normal Si-Si bond with an extra S atom near the interface of SiO2 on the (001) face of Si0.5Ge0.5 strained to Si, z = 1.6 Å into Si0.5Ge0.5, with z = 0 at interface 1 | DFT-r2SCAN (remark: one site in one model; not checked against measurements) | Eb(S) at constant q = 0 (vs. free S atom, Eb > 0 means bound) 3.71 eV | S binding energy Eb (free-atom reference, EF at the Si0.5Ge0.5 VBM, positive = bound) 3.71 eV | S binding energy Eb (free-atom reference, positive if bound, EF at Si0.5Ge0.5 midgap) 3.71 eV | binding energy relative to an isolated S atom with the Fermi level at the conduction band minimum of Si0.5Ge0.5 (positive = bound) 3.71 eV
Ga dangling bond (backed by three N) after S addition, near the interface of Si3N4 on the polar faces of GaN, 0.6 Å from the Si3N4/Ga-face GaN(0001) interface (interface 1), on the GaN side | DFT-r2SCAN (remark: one site in one model; the site was built around H, so may be tight; a lower structure may be missing; the passivant also bonds to other atoms; its rebonding leaves an atom further out short of a bond; not checked against measurements) | Eb(S) at constant q = +1 (vs. free S atom, Eb > 0 means bound) 2.33 eV | S binding energy Eb (free-atom reference, EF at the GaN VBM, positive = bound) 2.70 eV | S binding energy Eb (free-atom reference, positive if bound, EF at GaN midgap) 2.33 eV
O vacancy with added S near the amorphous SiO2/amorphous InGaZnO4 interface, 3.3 Å into the a-InGaZnO4 from interface 1 | DFT-HSE06 (remark: one site in one model; includes a wider rearrangement of the stack; not checked against measurements) | Eb(S) at constant q = +1 (vs. free S atom, Eb > 0 means bound) 1.84 eV | Eb(S) at constant q = 0 (vs. free S atom, Eb > 0 means bound) 3.34 eV